Simulation summary

Compound	Space group	Case	Method	Remark	Result
Cr23C6	#225	Al_{Cr} center (4-fold site), substituted fraction x = 1/23	HISS	-	average DOS within approximately ±0.4 eV of the Fermi level 0.532 states/eV per atom
Hf4SSe6Te	P3m1	As substituting for Se (site 6 of 6), 1 in 24	r²SCAN+D3(BJ)-ATM	-	average DOS within approximately ±0.4 eV of the Fermi level 0.126 states/eV per atom
Zr5TaGe4	#83	-	r2SCAN	-	average DOS within approximately ±0.4 eV of the Fermi level 0.603 states/eV per atom
MgRh2Si	#225	Si_{Mg}[0] center, 32-atom supercell	AM05	-	average DOS within approximately ±0.4 eV of the Fermi level 0.503 states/eV per atom
palladium ditelluride (PdTe2)	#164	Br_{Te} center, substituted fraction x = 1/18	PBEsol	-	average DOS within approximately ±0.4 eV of the Fermi level 0.462 states/eV per atom
CoPt3	Pm-3m	Mo substituting for Pt, 1 in 24	PBEsol	-	average DOS within approximately ±0.4 eV of the Fermi level 1.250 states/eV per atom; spin polarization near the Fermi level -44.02 %; total spin moment ms of the cell 18.53 Bohr magnetons; largest single-site spin moment (m_max) 1.839 Bohr magnetons
Y3Zn9Al2	#12	V_{Y}[0] center (17-fold site), 28-atom supercell	PBEsol	-	average DOS within approximately ±0.4 eV of the Fermi level 0.491 states/eV per atom
Sc4SbTe3	#25	-	r²SCAN+SOC	-	average DOS within approximately ±0.4 eV of the Fermi level 0.598 states/eV per atom
A15 Cr3Rh	-	Ni_{Rh} center, substituted fraction x = 1/8	PBEsol	-	average DOS within approximately ±0.4 eV of the Fermi level 1.391 states/eV per atom
LaSn2Sb	#123	Cd_{Sb} center, substituted fraction x = 1/8	HSE06	-	average DOS within approximately ±0.4 eV of the Fermi level 0.493 states/eV per atom
Ti4P3	#220	S_{P} center, substituted fraction x = 1/12	r2SCAN	-	average DOS within approximately ±0.4 eV of the Fermi level 0.690 states/eV per atom
Sc4Ru2GaSn	#166	-	r²SCAN+SOC	-	average DOS within approximately ±0.4 eV of the Fermi level 0.479 states/eV per atom
Zr3CN2	#187	F_{N} center (site 1 of 2), substituted fraction x = 1/12	HSE06	doubtful: the average over energy may be far from the value at the Fermi level itself, and can even change the other way	average DOS within approximately ±0.4 eV of the Fermi level 0.215 states/eV per atom
η-Ti3N2	#166	-	WC	-	average DOS within approximately ±0.4 eV of the Fermi level 0.539 states/eV per atom
RuNiCu8Al2	P3m1	neutral Al vacancy (next to 8 Cu), 36-atom cell	HSE03	-	average DOS within approximately ±0.4 eV of the Fermi level 0.382 states/eV per atom
Ta5W2VC8	#8	Vac_{C}[0] center (next to 2 Ta, 2 V and 2 W), 48-atom supercell	r2SCAN	-	average DOS within approximately ±0.4 eV of the Fermi level 0.372 states/eV per atom
HfTaB4	#191	-	r²SCAN+SOC	-	average DOS within approximately ±0.4 eV of the Fermi level 0.223 states/eV per atom
La3NiCu3	#2	Fe_{Cu} center (next to 2 Cu), substituted fraction x = 1/12	HSE06	-	average DOS within approximately ±0.4 eV of the Fermi level 0.564 states/eV per atom
Ge5Si4C	Cm	-	r²SCAN+SOC	-	average DOS within approximately ±0.4 eV of the Fermi level 0.059 states/eV per atom
In5AlN4P2	#156	Zn_{In} center (site 5 of 5), Zn doping level: 20%	HSE06	-	average DOS within approximately ±0.4 eV of the Fermi level 0.105 states/eV per atom
YTa7Se4	#44	far configuration	rev-vdW-DF2	-	average DOS within approximately ±0.4 eV of the Fermi level 0.504 states/eV per atom
CuPtSb	#216	V_{Pt}[0] center, 24-atom supercell	HSE06	-	average DOS within approximately ±0.4 eV of the Fermi level 0.400 states/eV per atom
Pd5HgSe	#123	Pd_{i}[0] center, 28-atom supercell	r²SCAN-L	-	average DOS within approximately ±0.4 eV of the Fermi level 0.503 states/eV per atom
Ti2W3N5	P-6m2	-	SCAN+rVV10	-	average DOS within approximately ±0.4 eV of the Fermi level 0.280 states/eV per atom
La3W2N6	#139	La_{i}[0] center, 33-atom supercell	HSE06	-	average DOS within approximately ±0.4 eV of the Fermi level 0.258 states/eV per atom
TiCo3	#139	-	PBEsol	-	average DOS within approximately ±0.4 eV of the Fermi level 1.298 states/eV per atom; spin polarization near the Fermi level -43.63 %; largest single-site spin moment (m_max) 1.173 Bohr magnetons
SrAu2In	#166	Mg_{In} center, substituted fraction x = 1/8	r²SCAN+SOC	-	average DOS within approximately ±0.4 eV of the Fermi level 0.441 states/eV per atom
Ta3B4	Immm	Ru substituting for Ta (7-fold site), 1 in 15	HSE06	-	average DOS within approximately ±0.4 eV of the Fermi level 0.246 states/eV per atom
Ca5InSi2	Fmmm	neutral Ca-on-In antisite, 32-atom cell	WC	-	average DOS within approximately ±0.4 eV of the Fermi level 0.547 states/eV per atom
TiPt2CuAl2	#10	Fe_{Pt} center (12-fold site), substituted fraction x = 1/12	PBEsol	-	average DOS within approximately ±0.4 eV of the Fermi level 0.494 states/eV per atom; spin polarization near the Fermi level -13.66 %; largest single-site spin moment (m_max) 2.179 Bohr magnetons
TiTa3	#123	V_{Ti}[0] center, 32-atom supercell	HSE06	-	average DOS within approximately ±0.4 eV of the Fermi level 1.061 states/eV per atom
Ca4Rh3H12	#229	-	PBEsol	-	average DOS within approximately ±0.4 eV of the Fermi level 0.141 states/eV per atom